[PW91] CdMn2ZnTe4 [R3m], +1.6% uniaxial strain along [11-20], other dimensions held (remark: doubtful): CBM effective mass = 0.08 m₀
[PBE+U] SrY₂FeO₅ [P4/mbm, tetragonal]: calculated E_CBM − E_VBM over the mesh k-points only (may exceed the true Eg, taken as 0 if below 0.1 eV) = 2.63 eV
[AM05] SiO₂ [P1, triclinic]: formation energy = -2.69 eV atom⁻¹; vs lab value: SiO2 (crII): formation enthalpy = -910.7 kJ/mol (298.15 K, crystalline, low-temperature phase)
[r2SCAN] SnGeTe₂ [Fd-3m, cubic]: energy difference ΔE with respect to the R-3m ordered configuration = 0.068 meV per atom
[SevenNet-l3i5 (machine-learned potential)] In6AlSb7 [R3]: softest optical mode frequency at q = 0 (negative if unstable) = 36.24 cm⁻¹
[MACE-MPA-0 (machine-learned potential)] ZrTe [P-6m2, hexagonal]: formation energy = -0.88 eV atom⁻¹
[PET-OMat-S (machine-learned potential)] HfZr2TiSi4 [Pmm2]: formation energy = -0.52 eV atom⁻¹
[HSE06@PBE] cubic K₃Sb, at 2 GPa: calculated Eg^dir = 2.328 eV; vs lab value: K3Sb (cubic, Fm-3m): band gap = 1.4 eV (p-type photocathode)
[PBE] HfTaC2 [P4/mmm], on the lattice of TiTaC2: calculated band gap = 0.00 eV
[CHGNet 0.3.0 (machine-learned potential)] V3Al [Pm-3n]: mean atomic volume = 13.9 Å³/atom
[PBE] TiTaSi₄ [F222, orthorhombic]: distance from Ta to its farthest first-shell neighbor = 2.828 angstrom
[PET-MAD-S 1.6+D3(BJ) (machine-learned potential)] InAl₂GaS₆ [R3, rhombohedral], +3.6% equibiaxial strain in (11-20), other strain components zero: strain energy = 30.29 meV per atom, average in-plane normal stress (+ tensile, − compressive) = 6.706 GPa